First-principles data

- CuSrBaAs2 in Cmc2_1: PBEsol mass density 5.393 g cm⁻³, avg. NN distance r_NN 2.731 Å, a-axis lattice constant 4.330 Å, b-axis lattice constant 16.53 Å, length of lattice vector c 7.543 Å, average distance from the Cu site to its 4 nearest neighbors 2.556 Å
- NiIn5 in P4/mmm: r2SCAN mass density 7.764 g cm⁻³, a-axis lattice constant 3.130 Å, length of lattice vector c 13.81 Å, average distance from the In site to its first coordination shell 3.250 Å
- ZrTiO4 in Pmc2_1: r2SCAN mass density 3.021 g cm⁻³, avg. NN distance r_NN 1.901 Å, a-axis lattice constant 3.871 Å, b-axis lattice constant 9.396 Å, length of lattice vector c 6.140 Å, average distance from the Zr site to its 5 nearest neighbors 2.031 Å; vs experiment: ZrTiO4 (orthorhombic, Pbcn): density 5.15 g/cm³ (theoretical density from unit cell)
- GaRh2V in Fm-3m: r2SCAN mass density 9.848 g cm⁻³, avg. NN distance r_NN 2.615 Å, a-axis lattice constant 6.039 Å, average distance from the Rh site to its 8 nearest neighbors 2.615 Å
- CaAu4Sb2 in R-3m: r2SCAN mass density 11.20 g cm⁻³, avg. NN distance r_NN 2.796 Å, a-axis lattice constant 4.694 Å, length of lattice vector c 24.98 Å, average distance from the Au site to its first coordination shell 3.062 Å
- Pt2Ge2TeS in P2_1: r2SCAN mass density 10.07 g cm⁻³, avg. NN distance r_NN 2.467 Å, a-axis lattice constant 6.114 Å, b-axis lattice constant 6.126 Å, length of lattice vector c 6.119 Å, β (conventional cell) 91.49 deg
- InCdSc2 in Fm-3m: r2SCAN mass density 5.973 g cm⁻³, avg. NN distance r_NN 3.059 Å, a-axis lattice constant 7.065 Å, average distance from the Cd site to its 8 nearest neighbors 3.059 Å
- Hg3La2Sr in P4/mmm: r2SCAN mass density 8.842 g cm⁻³, avg. NN distance r_NN 3.373 Å, a-axis lattice constant 3.923 Å, length of lattice vector c 11.80 Å, average distance from the Sr site to its 8 nearest neighbors 3.485 Å
- Lu3LaTe4F4 in Imm2: r2SCAN mass density 8.131 g cm⁻³, avg. NN distance r_NN 2.603 Å, a-axis lattice constant 4.101 Å, b-axis lattice constant 17.56 Å, length of lattice vector c 7.092 Å, average distance from the Te site to its 12 nearest neighbors 3.229 Å
- Li3NaCs4Se4 in I-42m: r2SCAN mass density 4.063 g cm⁻³, avg. NN distance r_NN 3.010 Å, a-axis lattice constant 6.764 Å, length of lattice vector c 15.92 Å, average distance d_avg from Na to the 4 nearest atoms 2.846 Å, average distance d_avg from Li to the 4 nearest atoms 2.734 Å
- ZnMg5Se2Te4 in P3m1: r2SCAN mass density 3.906 g cm⁻³, avg. NN distance r_NN 2.652 Å, a-axis lattice constant 4.403 Å, average distance from the Mg site to its 4 nearest neighbors 2.708 Å
- SnNi5 in R32: r2SCAN mass density 9.621 g cm⁻³, avg. NN distance r_NN 2.513 Å, a-axis lattice constant 4.423 Å, length of lattice vector c 12.60 Å, average distance from the Ni site to its 12 nearest neighbors 2.559 Å
- AlCuNiNb in P6_3mc: r2SCAN mass density 7.295 g cm⁻³, avg. NN distance r_NN 2.478 Å, a-axis lattice constant 4.073 Å, length of lattice vector c 7.675 Å, average distance from the Nb site to its 14 nearest neighbors 2.811 Å
- NaLiClBr in Pmm2: HSE06 mass density 2.205 g cm⁻³, avg. NN distance r_NN 2.522 Å, average distance d_avg from Li to the 4 nearest atoms 2.492 Å, average distance d_avg from Na to the 4 nearest atoms 2.742 Å
- YCdRbBr6 in P312: r2SCAN mass density 3.709 g cm⁻³, avg. NN distance r_NN 2.867 Å, a-axis lattice constant 7.228 Å, length of lattice vector c 7.580 Å, average distance from the Y site to its 6 nearest neighbors 2.806 Å
- InGa3P2As2 in Pm: r2SCAN mass density 4.882 g cm⁻³, avg. NN distance r_NN 2.421 Å, a-axis lattice constant 6.578 Å, b-axis lattice constant 3.983 Å, length of lattice vector c 6.956 Å, β (conventional cell) 90.12 deg
- Sn4Te4SSe3 in Cm: rVV10 mass density 5.970 g cm⁻³, avg. NN distance r_NN 2.880 Å, a-axis lattice constant 14.61 Å, b-axis lattice constant 8.488 Å, length of lattice vector c 5.629 Å, β (conventional cell) 91.37 deg
- PdMoNbZr in F-43m: r2SCAN mass density 9.194 g cm⁻³, avg. NN distance r_NN 2.830 Å, a-axis lattice constant 6.536 Å, average distance from the Pd site to its 8 nearest neighbors 2.830 Å
- K2GaInO4 in P2/m: r2SCAN mass density 5.100 g cm⁻³, avg. NN distance r_NN 2.229 Å, a-axis lattice constant 5.506 Å, b-axis lattice constant 3.189 Å, length of lattice vector c 6.327 Å, β (conventional cell) 106.7 deg
- RbCsMgCl4 in I4mm: r2SCAN mass density 3.008 g cm⁻³, avg. NN distance r_NN 2.768 Å, a-axis lattice constant 5.052 Å, length of lattice vector c 16.64 Å, average distance from the Cs site to its 9 nearest neighbors 3.533 Å
- Ag2W2NbTa3 in Pmm2: r2SCAN mass density 14.62 g cm⁻³, avg. NN distance r_NN 2.788 Å, a-axis lattice constant 3.286 Å, b-axis lattice constant 6.578 Å, length of lattice vector c 6.408 Å, average distance from the Ag site to its 8 nearest neighbors 2.889 Å
- Ge3Sn in P-4m2: r2SCAN mass density 5.420 g cm⁻³, avg. NN distance r_NN 2.530 Å, a-axis lattice constant 4.171 Å, length of lattice vector c 5.929 Å, average distance from the Sn site to its 4 nearest neighbors 2.620 Å
- PdNiSi2 in Pmc21: r2SCAN mass density 6.897 g cm⁻³, avg. NN distance r_NN 2.327 Å, a-axis lattice constant 3.380 Å, b-axis lattice constant 5.882 Å, length of lattice vector c 5.359 Å, average distance from the Pd site to its 6 nearest neighbors 2.505 Å
- TlRbI2O6 in Pm: HSE06 mass density 5.502 g cm⁻³, avg. NN distance r_NN 2.039 Å, a-axis lattice constant 4.572 Å, b-axis lattice constant 6.415 Å, length of lattice vector c 6.582 Å, β (conventional cell) 90.15 deg